Simulation summary

Formula, Case, Functional, Remark, Result
"gallium zinc oxide (amorphous, 1 Ga per 2 Zn)", "O atom (neighbours Ga at 1.91 Å (which has 4 O), Zn at 2.00 Å (4 O), Zn at 2.00 Å (4 O), Zn at 2.04 Å (4 O)), defect-free, quenched sample 5", DFT-r2SCAN, not checked against measurements; a learned potential made the glass, initial-state ΔBE(O 1s) vs. the O mean in the defect-free film 0.45 eV
"indium zinc oxide (amorphous, 1 In per 3 Zn)", "O atom (bonded to 1 In and 3 Zn; 2.90 Å from the defect) at an O vacancy (charge 0; the missing O was bonded to 2 In and 1 Zn; nearest metals Zn at 1.2 Å, In at 1.9 Å, In at 2.1 Å, Zn at 3.2 Å and Zn at 3.4 Å)", DFT-r2SCAN, not checked against measurements; a learned potential made the glass; with the core hole its sign may differ, "initial-state ΔBE(O 1s) vs. the O mean in the defect-free film 0.13 eV; O 1s BE shift (initial state only, same atom, defective minus pristine) 0.09 eV"
amorphous Ga-Zn oxide (Ga:Zn = 1:1), "O atom (neighbours Zn at 1.93 Å (which has 4 O), Ga at 1.94 Å (4 O), Ga at 1.96 Å (5 O); 3.5 Å from the defect) at interstitial H (charge -1; as H on metal; nearest metals Ga at 1.5 Å, Zn at 2.1 Å, Ga at 2.7 Å, Zn at 2.9 Å and Ga at 3.1 Å)", DFT-r2SCAN, "not checked against measurements; a learned potential made the glass; usually not the lowest form at this charge; without the cell's charged background, about 0.2 eV higher per unit of positive charge; with the core hole its sign may differ", "initial-state ΔBE(O 1s) vs. the O mean in the defect-free film -0.67 eV; O 1s BE shift (initial state only, same atom, defective minus pristine) -0.82 eV"
amorphous In-Zn oxide (In:Zn = 5:1), "O atom (bonded to 3 In and 1 Zn; 3.32 Å from the defect) at interstitial H (charge +1; as a hydroxyl; nearest metals In at 2.7 Å, Zn at 2.7 Å, In at 2.8 Å, In at 2.9 Å and In at 3.2 Å)", DFT-r2SCAN, "not checked against measurements; a learned potential made the glass; includes a lasting rearrangement of the glass; without the cell's charged background, about 0.2 eV higher per unit of positive charge; with the core hole its sign may differ", "initial-state ΔBE(O 1s) vs. the O mean in the defect-free film -0.10 eV; O 1s BE shift (initial state only, same atom, defective minus pristine) 0.03 eV"
"indium gallium oxide (amorphous, 1 In per 1 Ga)", "O atom (bonded to 2 In and 1 Ga; 1.54 Å from the defect) at interstitial H (charge -1; as a hydroxyl; nearest metals Ga at 2.4 Å, Ga at 2.6 Å, Ga at 2.6 Å, In at 2.7 Å and In at 3.4 Å)", DFT-r2SCAN, "not checked against measurements; a learned potential made the glass; metals trap two of the electrons, and in HSE06 such forms are almost never as stable as charge +1; without the cell's charged background, about 0.2 eV higher per unit of positive charge; with the core hole its sign may differ", "initial-state ΔBE(O 1s) vs. the O mean in the defect-free film 0.21 eV; O 1s BE shift (initial state only, same atom, defective minus pristine) 0.31 eV"
"indium gallium oxide (amorphous, 2 In per 1 Ga)", "O atom (bonded to 4 In; 3.37 Å from the defect) at an O vacancy holding two H (charge +2; as one H on metal and a hydroxyl; the missing O was bonded to 2 In and 2 Ga; nearest metals Ga at 1.9 Å, In at 2.2 Å, In at 2.3 Å, Ga at 3.3 Å and Ga at 3.5 Å)", DFT-r2SCAN, "not checked against measurements; a learned potential made the glass; without the cell's charged background, about 0.2 eV higher per unit of positive charge; with the core hole its sign may differ", "initial-state ΔBE(O 1s) vs. the O mean in the defect-free film -0.02 eV; O 1s BE shift (initial state only, same atom, defective minus pristine) -0.12 eV"
"indium gallium oxide (amorphous, 1 In per 2 Ga)", "O atom (bonded to 3 Ga; 3.96 Å from the defect) at interstitial H (charge -1; as a hydroxyl; nearest metals Ga at 2.4 Å, Ga at 2.4 Å, Ga at 2.5 Å, Ga at 2.7 Å and In at 2.9 Å)", DFT-r2SCAN, "not checked against measurements; a learned potential made the glass; metals trap two of the electrons, and in HSE06 such forms are almost never as stable as charge +1; includes a lasting rearrangement of the glass; without the cell's charged background, about 0.2 eV higher per unit of positive charge; with the core hole its sign may differ", "initial-state ΔBE(O 1s) vs. the O mean in the defect-free film 0.40 eV; O 1s BE shift (initial state only, same atom, defective minus pristine) -0.08 eV"
"indium gallium oxide (amorphous, 3 In per 1 Ga)", "O atom (bonded to 2 In and 1 Ga; 3.63 Å from the defect) at an O vacancy (charge +2; the missing O was bonded to 3 In and 1 Ga; nearest metals Ga at 2.0 Å, In at 2.3 Å, In at 2.7 Å, In at 2.8 Å and In at 3.1 Å)", DFT-r2SCAN, "not checked against measurements; a learned potential made the glass; without the cell's charged background, about 0.2 eV higher per unit of positive charge; with the core hole its sign may differ", "initial-state ΔBE(O 1s) vs. the O mean in the defect-free film 0.21 eV; O 1s BE shift (initial state only, same atom, defective minus pristine) 0.01 eV"
non-crystalline In–Ga–Zn oxide with [In]:[Ga]:[Zn] = 3:1:1, "O atom (bonded to 2 In and 1 Ga; to 2 In and 2 Zn without the defect; 3.60 Å from the defect) at interstitial H (charge -1; as a hydroxyl; nearest metals Zn at 2.4 Å, In at 2.6 Å, Ga at 2.6 Å, In at 2.7 Å and In at 2.9 Å)", DFT-r2SCAN, "not checked against measurements; a learned potential made the glass; metals trap two of the electrons, and in HSE06 such forms are almost never as stable as charge +1; includes a lasting rearrangement of the glass; without the cell's charged background, about 0.2 eV higher per unit of positive charge; with the core hole its sign may differ", "initial-state ΔBE(O 1s) vs. the O mean in the defect-free film -0.35 eV; O 1s BE shift (initial state only, same atom, defective minus pristine) -0.46 eV"
amorphous In-Ga-Zn oxide (In:Ga:Zn = 10:1:1), "O atom (bonded to 3 In and 1 Zn; 3.52 Å from the defect) at an O vacancy with one H 2.6 Å away (charge -1; as H on metal; the missing O was bonded to 3 In; the metals nearest to the vacant site are In at 1.9 Å, In at 2.2 Å, In at 2.3 Å, In at 2.9 Å and Zn at 3.2 Å)", DFT-r2SCAN, "not checked against measurements; a learned potential made the glass; it may ionize in a larger cell; metals trap two of the electrons, and in HSE06 such forms are almost never as stable as charge +1; without the cell's charged background, about 0.2 eV higher per unit of positive charge; with the core hole its sign may differ", "initial-state ΔBE(O 1s) vs. the O mean in the defect-free film 0.04 eV; O 1s BE shift (initial state only, same atom, defective minus pristine) -0.28 eV"
amorphous In-Ga-Zn oxide (In:Ga:Zn = 2:1:2), "O atom (bonded to 2 In, 1 Ga and 1 Zn; 2.84 Å from the defect) at an O vacancy with one H 3.5 Å away (charge -1; as H on metal; the missing O was bonded to 2 In and 1 Zn; the metals nearest to the vacant site are In at 1.6 Å, Zn at 1.7 Å, Zn at 1.8 Å, In at 3.6 Å and Zn at 4.0 Å)", DFT-r2SCAN, "not checked against measurements; a learned potential made the glass; metals trap two of the electrons, and in HSE06 such forms are almost never as stable as charge +1; without the cell's charged background, about 0.2 eV higher per unit of positive charge; with the core hole its sign may differ", "initial-state ΔBE(O 1s) vs. the O mean in the defect-free film 0.45 eV; O 1s BE shift (initial state only, same atom, defective minus pristine) 0.12 eV"
amorphous In-Ga-Zn oxide (In:Ga:Zn = 1:3:6), "O atom (bonded to 1 Ga and 2 Zn; 3.24 Å from the defect) at an O vacancy (charge +2; the missing O was bonded to 4 Zn; nearest metals Zn at 2.4 Å, Zn at 2.8 Å, Zn at 3.0 Å, Zn at 3.1 Å and Ga at 3.6 Å)", DFT-r2SCAN, "not checked against measurements; a learned potential made the glass; includes a lasting rearrangement of the glass; without the cell's charged background, about 0.2 eV higher per unit of positive charge; with the core hole its sign may differ", "initial-state ΔBE(O 1s) vs. the O mean in the defect-free film -0.41 eV; O 1s BE shift (initial state only, same atom, defective minus pristine) -0.16 eV"